DFT results

At the ωB97X-D3(BJ) level, gaseous IrCp(C2H4)2⁻ (doublet, anion of: (cyclopentadienyl)bis(ethylene)iridium) (remark: the ion is at best metastable) shows a lowest Hirshfeld spin population on one ethylene ligand of 0.09 and a highest Hirshfeld spin population on one ethylene ligand of 0.10.
According to r²SCAN+rVV10, Hf-doped wurtzite GaN with Hf on 12.5% of cation sites and charge-compensating vacancies on 4.17% of cation sites (zero pressure, one Ga$_{40}$Hf$_6$N$_{48}$ SQS, single-domain state) (remark: not checked against measurements) has an elastic constant C11 of 306 GPa, an elastic constant C12 of 133 GPa, an elastic constant C13 of 103 GPa, an elastic constant C33 of 291 GPa and an elastic constant C44 of 84 GPa.
At the LAK + Boltzmann transport with a constant mean free path level, tetragonal Ca$_5$Si$_3$ (I4/mcm, tetragonal) (geometry optimized at the r²SCAN level) (remark: not checked against measurements; the structure isn't fully relaxed; its Fermi surface is small, so slight doping could change this greatly) shows a transverse orbital magnetoresistance Δρ/ρ (averaged over three axes, with field times mean free path at 100 T nm) of 2.7 %, a transverse orbital magnetoresistance Δρ/ρ (averaged over three axes, with field times mean free path at 1000 T nm) of 120 %, a longitudinal orbital magnetoresistance Δρ/ρ (averaged over three axes, with field times mean free path at 100 T nm) of 0.51 % and a longitudinal orbital magnetoresistance Δρ/ρ (averaged over three axes, with field times mean free path at 1000 T nm) of 6.3 %.
According to HSE06, the O-site F dopant in a-Ga$_2$O$_3$ (at an O site with original Ga–O bond lengths of 1.86, 1.86 and 1.89 Å) (remark: a learned potential made the glass; not checked against measurements; one site in one model; may include the glass's own relaxation) has a transition level below conduction band (+1/-1) of 0.05 eV.
At the r2SCAN level, a Ga atom (bonded to 5 O; 3.99 Å from the defect) at an O vacancy (charge 0; the missing O was bonded to 3 Ga; nearest metals Ga at 1.4 Å, Ga at 1.5 Å, Ga at 2.3 Å, Ga at 2.7 Å and Ga at 3.4 Å) in a-InGaO (In:Ga = 1:5) (remark: such values missed their lab check; a learned potential made the glass; includes a lasting rearrangement of the glass) shows a quadrupole coupling C_Q of ⁷¹Ga of -20.0 MHz and a field-gradient asymmetry η of 0.80.
At the rev-vdW-DF2 level, conversion of the ring species cyclo[CCCH$_2$CH$_2$CCCH$_2$CH$_2$]* to cyclo[CCCH$_2$CH$_2$CCCH$_2$CH]* with release of H* onto Ir(211) (remark: this method missed its lab check) shows an activation barrier from the adsorbed reactant of 0.57 eV.
According to r2SCAN, a Zn atom (bonded to 4 O at 1.92 to 2.15 Å) in a-InZnO (In:Zn = 1:3) (quenched, defect-free, sample ID 3) (remark: such values missed their lab check; a learned potential made the glass) has a quadrupole coupling C_Q of ⁶⁷Zn of -25.1 MHz and a field-gradient asymmetry η of 0.67.
At the RPBE level, θ-CuAl$_2$ with Mn substituted on Al sites at the (101)[010] symmetric tilt grain boundary (solute coverage of one atom per 0.92 nm²) (remark: not checked against measurements; a lower structure of the clean boundary exists) shows a Rice-Wang change in the work of separation per solute atom (negative if embrittling) (solute at its most stable site on either fracture surface) of 0.12 eV.
According to r²SCAN+rVV10//rev-vdW-DF2, the surface reaction CHCHCC_ads → C$_2$H$_2$_ads + C2_ads on CoSi$_2$(111), Si termination (remark: the same calculation in rev-vdW-DF2 missed its lab check) has an activation barrier from the adsorbed reactant of 0.96 eV.
According to r2SCAN, F incorporated on the N sublattice in cubic BN (F$\bar{4}$3m, cubic) (charge state +1, 1 unpaired electron) has a displacement of F from the lattice site of 0.17 Å.
At the PBEsol ΔSCF on r²SCAN+rVV10 geometries level, a Cl atom (in Cl3H2HfO3Ti; bonded to Ti; accepting an H bond from O; one of 3 alike) of the adsorbed product of the step Hf-O-H* + TiCl4 → Hf-O-TiCl3* + HCl (earlier: HfCl4 binds at O-H and loses Cl as HCl, then H2O replaces the grafted group's Cl with OH, releasing HCl (three times)) on α-cristobalite SiO2(101) with 4.9 single silanols per nm² (coverage 0.61 per nm²) (remark: its lab check passed, but had no case like this; the product may have lower forms) shows a core-level Cl 2p3/2 binding energy (from the vacuum level of the adsorbate-free surface, calibrated to one measured line) of 204.47 eV.
At the r2SCAN level, Br incorporated on the O sublattice in monoclinic HfO$_2$ (O site surrounded by 3 Hf atoms averaging 2.08 Å away, m$_{tot}$(q = +2) = 1 μB, m$_{tot}$(q = +1) = 0 μB) (remark: it has rearranged away from the named sites; one charge is never the lowest (negative U); from an extrapolated curve; such values missed their lab check) shows a relaxation energy (charge +2, from the geometry of charge +1) of 0.85 eV and a Huang Rhys factor (charge +2, from the geometry of charge +1) of 33.
According to B3LYP-D4/C-PCM with no outer waters, aqueous [RuF3(OH)3]²⁻ (octahedral, triplet) has a O-H bond length of the most positive H of 0.971 Å, a zero-point energy of 117.9 kJ/mol and a coordination number of Ru of 6.
At the PBEsol level, layered hexagonal (held flat) GaN with Er on 50% of the cation sites (stress-free, one quasi-random Ga24Er24N48 cell) (remark: not checked against measurements) shows a lattice constant a of 3.648 Å and a lattice constant c of 4.760 Å.
According to PBEsol on r²SCAN geometries, 1/6[11$\bar{2}$](111) slip in cubic ZnTe (F$\bar{4}$3m, cubic) (glide set, p-type, free carriers 2×10²⁰ /cm³) (remark: not checked against measurements) has a unstable stacking fault energy (relaxed only along the normal) of 621 mJ/m² and a fault energy after the whole slip (relaxed only along the normal) of 20.9 mJ/m².
At the PBEsol level, a triangular 10-atom Ru island on the (0001) surface of Ru (P63/mmc) (unreconstructed, one layer high on the crystal's own sites, 6×6 cell, bounded by A steps (square microfacets)) shows a work function of 4.68 eV.
According to harmonic transition-state theory on r²SCAN+rVV10//rev-vdW-DF2, cyclo[C(CH$_2$CH$_3$)(SiH)CHCHCHCH]* → cyclo[C(CH$_2$CH$_3$)(Si)CHCHCHCH]* + H* on Ni/Si-terminated NiSi(111) (remark: the same calculation in rev-vdW-DF2 missed its lab check on barriers; the surface itself rearranges) has a log10 of the forward rate constant in s⁻¹ (200 °C) of 6.9, a log10 of the forward rate constant in s⁻¹ (300 °C) of 8.0 and a log10 of the forward rate constant in s⁻¹ (400 °C) of 8.8.
At the LDA level, polar orthorhombic (Pca21) ZrO2 with Ce on 12.5% of the cation sites (stress-free, one quasi-random Zr28Ce4O64 cell) shows a lattice constant a of 5.243 Å, a lattice constant b of 5.068 Å and a lattice constant c of 5.092 Å.
According to transition-state theory on rev-vdW-DF2//r²SCAN+rVV10, the etch step *Al + *OH + HF(g) → *Al-F + H2O(g) (HF turning OH into H2O) on hydroxylated α-Al2O3(0001), with 5.1 terminal OH and 5.1 bridging OH per nm² (1.37 nm² surface cell) (remark: not checked against measurements; the products lie above the transition state) has a log10 of the rate constant of crossing the barrier in s⁻¹ (from the adsorbed state, 25 °C) of 9.6, a log10 of the rate constant of crossing the barrier in s⁻¹ (from the adsorbed state, 250 °C) of 10.8 and a log10 of the rate constant of crossing the barrier in s⁻¹ (from the adsorbed state, 600 °C) of 11.5.
At the B3LYP-D4/C-PCM level, the intermediate in the aqueous cleavage of the Si-N bond of Si(NHSiH3)2F-NHSiH3 (a cluster model of silicon nitride) by H3PO4 with H3O⁺ (3 further explicit waters, etchant at 1 mol/L, its parts already together, associative path; at this point: adduct) shows a Si-N distance (bond to the leaving group) of 1.875 Å, a Si-O distance (new bond) of 1.834 Å and an angle between the new bond and the bond to the leaving group of 88 degrees.
At the B2GP-PLYP-D3(BJ)//ωB97X-D3(BJ) level, the gas-phase dissociative electron attachment e⁻ + CuF(dmap) → Cu(dmap)⁻ + F (dmap: 1-dimethylamino-2-propoxo) (remark: not checked against measurements) shows a thermochemical threshold energy at 0 K of 3.58 eV.
At the r2SCAN level, P63mc ZnO containing 2.6×10²¹ cm⁻³ of Be_Zn substitutional defects (6.25% of Zn sites) (regular array of uncharged dopant atoms, r2SCAN-optimized cell of the undoped host, site point group 3m) (remark: not checked against measurements) shows a mean nearest-neighbor distance of Be of 1.740 Å, a shortest nearest-neighbor distance of Be of 1.682 Å, a longest nearest-neighbor distance of Be of 1.760 Å, a displacement of Be from the lattice site of 0.04 Å and a mean nearest-neighbor distance of the replaced atom in the undoped host of 1.973 Å.
According to r²SCAN+rVV10, octafluorocyclobutane adsorbed on bare amorphous InGaZnO4 (undissociated, 0.86 molecules/nm²) (remark: not checked against measurements; one small patch, and a learned potential made the glass) has an adsorption energy (negative if bound) of -0.90 eV.
At the HSE06 level, $\mathrm{V_{In}}$-mediated $\mathrm{Si_{In}}$ diffusion in bixbyite In$_2$O$_3$ (Ia$\bar{3}$, cubic) (path: the lowest for long-range travel, charge -2) (remark: not checked against measurements) shows a migration barrier of 2.24 eV.
At the r²SCAN+rVV10 level, a P4mm KNbO$_3$(001) ferroelectric capacitor with IrO$_2$-terminated SrIrO$_3$(001) top and bottom electrodes in short circuit (17 cation planes thick, ending in KO, cubic perovskite SrIrO3 strained to fit the film, abrupt single-domain model, planes counted from the interface that the polarization points away from) (remark: not checked against measurements) shows an out-of-plane polar cation-anion offset in cation plane 1 of -0.01 Å, an out-of-plane polar cation-anion offset in cation plane 2 of 0.07 Å, an out-of-plane polar cation-anion offset in cation plane 3 of 0.05 Å, an out-of-plane polar cation-anion offset in cation plane 4 of 0.08 Å, an out-of-plane polar cation-anion offset in cation plane 5 of 0.04 Å and an out-of-plane polar cation-anion offset in cation plane 6 of 0.08 Å.
At the RPBE ΔSCF on r²SCAN+rVV10 geometries level, a surface Co atom (bonded to 9 Co, and to N of the adsorbate; level with the adsorbate-free surface's top heavy atom) beside intact adsorbed pyrrole on clean Co(0001) surface (at a coverage of 1.19/nm²) (remark: its lab check passed, but had no case like this; about the mean of a spin-split line) shows a core-level Co 2p3/2 binding-energy shift (relative to the substrate's own line) of -0.12 eV.
According to ωB97M-V/SMD//B3LYP-D4, the 1st intermediate of aq. Sn-O cleavage by H$_3$PO$_4$ (Sn(OH)$_3$-OSn(OH)$_3$, cluster model for SnO$_2$) (3 further explicit waters, etchant at 1 mol/L, a path on which the metal first binds the new group; at this point: with the bond whole and a new group other than water on the metal) has a Sn-O Wiberg bond order (bond to the leaving group) of 0.36, an intrinsic atomic orbital charge on the central Sn of 1.97 e and an intrinsic atomic orbital charge on the leaving O of -0.84 e.
At the LDA level, perovskite SrTiO3 with 4 Ba for Sr in 8 formula units (one quasi-random cell, (001) film at -3% biaxial strain, space group P42mc, pseudocubic axes a ≤ b, single domain at 0 K and fixed strain) (remark: the same calculation in r2SCAN+rVV10 missed its lab check; for one orientation of the dopants; the cell is polar, so this may be a frozen ferroelectric's response; omits the quantum motion that keeps real SrTiO3 non-polar) shows a permittivity between fields of ±1 MV/cm (normal to the film) of 26.7, a polarization induced by 1 MV/cm (normal to the film, in the stiffer sense) of 2.18 μC/cm² and an energy density stored at 1 MV/cm (normal to the film, in the stiffer sense) of 1.08 J/cm³.
At the BEEF-vdW on rev-vdW-DF2 geometries level, an ordered monolayer of the thiol C8H18S (R-SH → RS* + ½ H2, R = octyl) on bare Au(111) surface (grafting density 5.49 molecules/nm², 2 per simulation cell) (remark: not checked against measurements; without the herringbone reconstruction) shows a work function of the uncoated surface of 5.37 eV.
At the HSE06 on r²SCAN geometries level, In2O3 (Ia-3) with La on 6.25% of the In sites (1.9×10²¹ cm⁻³) (periodic array of neutral dopants, site beside 6 O, at the undoped r2SCAN lattice, site symmetry 2, no spin-orbit coupling) (remark: not checked against measurements; another form is close in energy, and other methods may prefer it) shows a band velocity relative to the undoped band's (corrected for the array's band folding, conduction band, at the level that one electron per dopant would reach) of 1, a spectral weight kept by the unfolded band (conduction band, at the level that one electron per dopant would reach) of 92 %, a share of the band on La (conduction band, at the level that one electron per dopant would reach) of 0.7 % and a share of the band on the replaced atom before doping (conduction band, at the level that one electron per dopant would reach) of 3.2 %.
At the LDA level, layered hexagonal phase of AlN with an erbium cation fraction of 8.33%, constrained to stay flat (zero pressure, one Al$_{44}$Er$_4$N$_{48}$ SQS) (remark: not checked against measurements) shows a lattice constant a of 3.332 Å and a lattice constant c of 4.191 Å.
According to DLPNO-CCSD(T)/CBS//B3LYP-D4 plus ωB97M-V/SMD solvation, the reaction of water with Si(OH)$_3$–CH$_2$SiH$_3$ (model compound for SiC or SiCO) that cleaves the Si–C linkage in aqueous solution (1 further explicit water, in pure water, direct path with no adduct) (remark: this method missed its lab check; the change with temperature is unreliable) has a log10 of the Eyring rate per bond in s⁻¹ (80 °C, in pure water) of -18.5 and a log10 of the Eyring rate per bond in s⁻¹ (160 °C, in pure water) of -14.1.